compound & symmetry & system & theory & remark & result \\
\hline
MgO3Zn2 & Imm2, no. 44 & (0 1 0) surface plane, ZnO-terminated, with MgO beneath & r²SCAN & - & Δz of surface O (positive away from the slab center) -0.04 Å; Δz of surface Zn (positive away from the slab center) -0.22 Å \\
zinc-blende InP & F-43m & C on P's site next to a vacancy of In & HSE & C_P–v_In(0) can rearrange into a lower defect; C_P–v_In can rearrange into a lower defect; v_In(0) can rearrange into a lower defect; the host may rearrange around v_In(0); v_In can rearrange into a lower defect & binding energy of the complex (positive if bound) for (C_P-V_In)^{0} from C_P^{-} + V_In^{0} + h⁺ 1.88 eV \\